DFT results

Formula & System & Functional & Smallest Bi-Cu spacing around the Bi solute [Å] & Bader charge of the Bi solute [e] & Site volume of the Bi solute from Voronoi tessellation [Å³] \\
\hline
Bi solute atom at the Σ3 (111) symmetric tilt grain boundary about [1-10] in fcc Cu & lowest-energy site, one solute atom per 0.66 nm² & DFT (r2SCAN) & 2.64 & 0.14 & 13.3 \\